First-principles data

We ran PBEsol on Si: silicon with 2 Cu and 1 H added, in charge state −1, structure 8ad61a and found that its ΔE vs. initial structure is -0.40 eV. When the InP(110) surface after addition of 2 O and 4 H and removal of 1 P (configuration 776035) is calculated with r²SCAN, the ΔE vs. initial structure is -0.32 eV. When HfO2: polar orthorhombic HfO2 with 2 H added, in charge state +2, structure 0f9328 is calculated with PBEsol, the ΔE vs. initial structure is -0.69 eV. When Ge: the Ge(001) surface with 3 O and 1 P added, structure 3c8a07 is calculated with r²SCAN, the ΔE vs. initial structure is -5.18 eV. We ran PBEsol on SiO2: α-quartz with 2 H added, in charge state +2, structure f88572 and found that its ΔE vs. initial structure is -0.02 eV. When TiN: the TiN(001) surface with 2 O, 1 W and 3 H added, structure c9c3b0 is calculated with PBEsol, the ΔE vs. initial structure is -0.18 eV. When SiC: 4H-SiC with 3 C, 1 P and 1 H added, and 1 Si removed, in charge state +1, structure 8083a4 is calculated with PBEsol, the ΔE vs. initial structure is 0.78 eV.